With DFT-PBE, we obtain for V$_{5}$SiBi$_{2}$ (No. 140) a net moment of 0.00 μB/atom.

With PBE+U, we obtain for CaCr$_{2}$B$_{2}$O$_{7}$ (No. 167) a net moment of 0.00 μB/atom.

Calculations on WVS₄ (#164) with optB86b-vdW yield a net moment of 0.12 μB/atom.

With DFT-PBE, we obtain for Co5Pt3Ni2 (P2/m) a net moment of 1.12 μB/atom.